First-principles data

Si vacancy plus 2 H atoms near the interface of Si₄O₅N₂ on an Si(001) substrate, 3.4 Å into the Si from interface 1; TASK (remark: one site in one model; one charge is only metastable; the same calculation in HSE06 missed its lab check); transition level above valence band of Si (+1/0) -0.40 eV; transition level above valence band of Si (-1/-2) 1.30 eV
N_Si associated with H near the interface between SiO₂ and Si(001), model 2, 0.8 Å into the amorphous SiO2 from interface 1; HSE (remark: one site in one model; one charge is only metastable; includes a wider rearrangement of the stack; its depth differs with its charge; this method missed its lab check); transition level above valence band of Si (0/-1) 3.94 eV; transition level above valence band of Si (0/-2) 2.56 eV